Simulation summary

crystal & symmetry & functional & calculated energy band gap [eV] \\
\hline
rhombohedral CrK$_{3}$MnO$_{8}$ & R3m & r2SCAN+U & 1.07 \\